Computed values

crystal; space group; system; functional; remark; result
diamond cubic Si; -; interstitial C atom next to Pt at a substitutional site (C_i–Pt_Si), net spin 1 μB at charge +1 and 0 μB at charge 0, in a metastable form at charge 0; r2SCAN meta-GGA; the same atoms are lower as another defect; "generalised configuration coordinate offset ΔQ between the +1 and 0 charge states 0.91 amu^½ Å; maximum atomic displacement between charge states +1 and 0 0.05 Å"
bare GaAs(111)A(2×2) slab; -; "reaction Zn(CH3)2(g) → ZnCH3* + CH3* (dissociative adsorption; ZnCH3 goes to the As atom and CH3 to the Ga atom) at two bonded surface atoms (bare Ga and bare As), 1.66 nm² cell"; r2SCAN+rVV10; -; "d(Zn–As) at the TS (bond formed) 2.39 Å; d(C–Ga) at the TS (bond formed) 2.09 Å; R(Zn-C) in the transition-state geometry, bond broken 2.38 Å; lower bound on the imaginary frequency of the transition state 44 cm⁻¹"
polar orthorhombic HfO2; Pca2_1, no. 29; Lu atom occupying a Hf lattice site (LuHf), charge 0, spin 1/2, about C1 symmetry, nucleus: Hf with 7 O at 2.03 to 2.21 Å, 2.18 Å from the atom with the most spin; DD-PBE0 on HSE06 geometries; "a lower, rearranged state exists; the defect's images may have set the spin's place; the electron may be partly the host's own"; ∫(ρ↑ − ρ↓) dV over the atom's Voronoi cell -0.018 electrons
polar orthorhombic ZrO2 (space group Pca2_1) with 6.25% of the cations replaced by Ca and 12.5% by Nb; -; stress-free, one quasi-random Zr26Nb4Ca2O64 cell; DFT-LDA; -; "tr(ε^S)/3 (static, relative) 26.9; static dielectric tensor component ε11 at fixed strain, with 1 along the long axis a 22.7; low-frequency dielectric constant along [010], clamped cell 30.6; static relative permittivity εr along the polar c-axis at constant strain 27.3"
surface reaction Al(C2H5)F_ads → AlF_ads + C2H5_ads on Ni2Al3(10-11), Al termination; -; -; optB88-vdW//rev-vdW-DF2; "the same calculation in rev-vdW-DF2 missed its lab check; the barrier may be too low, as DFT didn't follow the whole path"; activation barrier relative to the adsorbed reactant 0.41 eV
bare CoSi2(111), ending in a Si-Co-Si trilayer; -; ordered monolayer of the phosphonic acid C12H27O3P (R-PO(OH)2 → RPO3H* + ½ H2, R = dodecyl), 4.1 molecules per nm², 2 per cell; rev-vdW-DF2; not checked against measurements; work function of the bare surface 5.32 eV
hydroxylated α-cristobalite SiO2(101) with 4.9 single silanols per nm²; -; etch step (*O)3SiF + HF(g) + NH3(g) → (*O)2SiF2 + *OH + NH3(g) (HF breaking the Si-O back bond, with NH3 as the proton's relay), 1.63 nm² cell; ωB97M-V//r2SCAN+rVV10 with a CCSD(T) cluster correction; "not checked against measurements; a proton is already shared or passed in the adsorbed state"; E_ads of both molecules together before reaction (negative if bound) -1.36 eV
neutral hydrolysis in water of the Si–C linkage in SiF3–CH2NH2 (cluster model of a low-k film as made or after plasma exposure); -; 3 further explicit waters, in pure water, associative path; LC-ωPBE-D3(BJ)/SMD//B3LYP-D4; "this method missed its lab check; the change with temperature is unreliable"; "log10 of the pseudo-first-order Eyring rate constant per bond in s⁻¹ at 80 °C in pure water -7.6; log10 of the pseudo-first-order Eyring rate constant per bond in s⁻¹ at 160 °C in pure water -4.0"
hexagonal VN; P-6m2, no. 187; Au atom occupying a vanadium lattice site (Au_V), rich limits set by the pure elements or spontaneous vacancies, ignoring other compounds; optB86b-vdW on r2SCAN geometries; not checked against measurements; "heat of solution of bulk gold at the V-rich limit 7.47 eV; heat of solution of bulk gold at the N-rich limit 4.74 eV"
O-vacancy defect near the interface of an amorphous La2O3 film on amorphous SiO2; -; 5.9 Å into the amorphous SiO2 from interface 1, total charge 0, reaction: Si-Si + H2 → Si-H + H-Si; HISS; "one path at one site in one model; not checked against measurements"; "Ea (forward) 2.10 eV; Ea,rev 2.81 eV; reaction energy -0.71 eV"
bare Co(0001) slab; -; C atom (bonded to 3 H, and to 2 Co of the surface) of intact adsorbed AlMe2Cl, coverage 1.19 per nm²; RPBE ΔSCF on r2SCAN+rVV10 geometries; "its lab check passed, but had no case like this; partly dissociated, with a bond stretched by over 18%; at best metastable, as a reacted form is lower"; C 1s core-level binding energy (CLBE, Fermi-level reference, aligned to one measured peak) 284.05 eV
amorphous In-Ga-Zn-O (In:Ga:Zn = 2:3:1); -; "In atom (bonded to 5 O and 1 H; to 5 O without the defect; 1.93 Å from the defect) at an O vacancy holding one H (charge +1; as H on metal; the missing O was bonded to 1 In and 2 Ga; nearest metals Ga at 1.8 Å, In at 1.9 Å, Ga at 2.8 Å, Ga at 3.3 Å and Ga at 3.4 Å)"; r2SCAN meta-GGA; "such values missed their lab check, which had only other elements; a learned potential made the glass"; "¹¹⁵In NMR quadrupolar coupling parameter C_Q 141 MHz; electric field gradient asymmetry parameter 0.45"
amorphous In-Zn oxide (In:Zn = 1:3); -; "O atom (bonded to 1 In and 3 Zn; 2.49 Å from the defect) at an O vacancy with one H 3.0 Å away (charge -1; as H on metal; the missing O was bonded to 1 In and 3 Zn; the metals nearest to the vacant site are Zn at 1.4 Å, Zn at 1.5 Å, In at 2.1 Å, Zn at 2.5 Å and Zn at 3.2 Å)"; HSE06 on r2SCAN geometries; "such values missed their lab check; a learned potential made the glass; it may ionize in a larger cell; metals trap two of the electrons, and in HSE06 such forms are almost never as stable as charge +1; the sign means little, as η is near 1"; ¹⁷O NMR quadrupolar coupling parameter C_Q 1.40 MHz
wurtzite GaN; P63mc; Mg on Ga's site next to Mg on Ga's site, charge -1, spin 1/2, about Cs symmetry, nucleus: Ga with 4 N at 1.93 to 1.95 Å, 1.93 Å from the atom with the most spin, mean of 2 alike; HSE06 hybrid DFT; -; "⁶⁹Ga quadrupolar coupling constant CQ 6.61 MHz; asymmetry parameter η 0.67; ∫(ρ↑ − ρ↓) dV over the atom's Voronoi cell -0.007 electrons; integrated s spin density inside the atomic PAW sphere -0.005 electrons; Np↑ − Np↓ in the atom's PAW sphere -0.012 electrons; atomic d spin population ρd (PAW sphere) 0.009 electrons"
gaseous In(OH)3; -; name: trihydroxoindium; binary-encounter-Bethe (BEB) theory on Hartree-Fock orbitals with an ωB97M-V threshold; this method missed its lab check; σ_max (total electron-impact ionization) 9.58 Å²
osmium adatom on nickel (111); -; -; RPBE; -; "nearest-neighbor Ni distance at the saddle point of the minimum-barrier hop 2.30 Å; adatom z coordinate at the saddle point of the easiest hop, with the clean surface's topmost atom at z = 0 1.77 Å; net Bader charge at the saddle point of the lowest-energy hopping path -0.12 e; magnitude of the adatom's Hirshfeld magnetic moment (spin only) at the easiest hop's transition state 2.43 μB"